Computed values

CaY<sub>3</sub>Mg<sub>6</sub> (space group P2<sub>1</sub>/m, no. 11)
functional: DFT (r2SCAN)
bulk modulus B: 38 GPa

GaSb<sub>3</sub>(PO<sub>4</sub>)<sub>6</sub> (space group R3, no. 146)
functional: DFT (r2SCAN)
bulk modulus B: 72 GPa

CrPd2Si3 (space group Pmc21)
functional: DFT (r2SCAN)
bulk modulus B: 177 GPa

TaMoN (space group P4/nmm, no. 129)
functional: DFT (r2SCAN)
bulk modulus B: 323 GPa

LaRhAs (space group I4<sub>1</sub>md, no. 109)
functional: DFT (r2SCAN)
bulk modulus B: 113 GPa

AgTaWO<sub>6</sub> (space group P-31c, no. 163)
functional: DFT (r2SCAN)
bulk modulus B: 83 GPa

TiNbS<sub>4</sub> (space group P2/m, no. 10)
functional: r2SCAN+rVV10
bulk modulus B: 44 GPa

Rh<sub>3</sub>In (space group I4/mmm, no. 139)
functional: DFT (r2SCAN)
bulk modulus B: 215 GPa

CaMnF<sub>5</sub> (space group C2/c, no. 15)
functional: r2SCAN+U
bulk modulus B: 74 GPa

Gd2Ir3Al9 (space group Cmcm)
functional: DFT (r2SCAN)
bulk modulus B: 139 GPa

Ta<sub>2</sub>Nb<sub>7</sub> (space group C2/m, no. 12)
functional: DFT (r2SCAN)
bulk modulus B: 181 GPa

BaMo(PO<sub>4</sub>)<sub>2</sub> (space group P-3, no. 147)
functional: r2SCAN+U
bulk modulus B: 54 GPa

C12H14Cl4CuF2N2 (space group P21/c)
functional: r2SCAN+rVV10
bulk modulus B: 14 GPa

Ba<sub>8</sub>CaAu<sub>4</sub> (space group C2/m, no. 12)
functional: DFT (r2SCAN)
bulk modulus B: 14 GPa

LaYSc<sub>2</sub>In<sub>4</sub> (space group R-3m, no. 166)
functional: DFT (r2SCAN)
bulk modulus B: 62 GPa

AgAu<sub>5</sub>Sb (space group P4/mmm, no. 123)
functional: DFT (r2SCAN)
bulk modulus B: 112 GPa

AgCu3V4O12 (space group Im-3)
functional: DFT (r2SCAN)
bulk modulus B: 242 GPa

BiSc<sub>5</sub>Se<sub>4</sub> (space group Immm, no. 71)
functional: DFT (r2SCAN)
bulk modulus B: 81 GPa

Mg<sub>2</sub>Zn<sub>7</sub> (space group R-3m, no. 166)
functional: DFT (r2SCAN)
bulk modulus B: 76 GPa

W<sub>2</sub>C (ditungsten carbide) (space group Pnnm, no. 58)
functional: DFT (r2SCAN)
bulk modulus B: 352 GPa

AgNb<sub>3</sub>VS<sub>8</sub> (space group R3m, no. 160)
functional: r2SCAN+rVV10
bulk modulus B: 57 GPa

Ca<sub>2</sub>PtN<sub>2</sub> (space group I4/mmm, no. 139)
functional: DFT (r2SCAN)
bulk modulus B: 94 GPa

Ag2BiGaS4 (space group Pmn21)
functional: DFT (r2SCAN)
bulk modulus B: 47 GPa

Rh<sub>2</sub>B (space group Pnma, no. 62)
functional: DFT (r2SCAN)
bulk modulus B: 229 GPa